Computed values

r2SCAN run on hexagonal Ca2PtZn2As3 [P63/mmc] finished: ΔE_f = -0.92 eV per atom
r2SCAN+rVV10 run on tetragonal La2SnO [P4/nmm] finished: magnetic moment per atom = 0.00 Bohr magnetons per atom
r2SCANh run on monoclinic Y4Ta12O35S [Pm] finished: magnetic moment per atom = 0.00 Bohr magnetons per atom
r2SCAN run on orthorhombic Ir2Ga2Sn [Pbcn] finished: magnetic moment per atom = 0.00 Bohr magnetons per atom
r2SCAN run on rhombohedral MnCo3Al4(0001) slab [R-3m] finished: E_vac − E_F = 3.90 eV
r2SCAN run on orthorhombic BeZn2Si3As6 [Pna21] finished: B_0 = 78 GPa
r2SCAN run on cubic CoRh6Pd [Fm-3m] finished: magnetic moment per atom = 0.69 Bohr magnetons per atom
r2SCANh run on orthorhombic BaPdSe [Cmcm] finished: atomic volume = 27.8 A^3/atom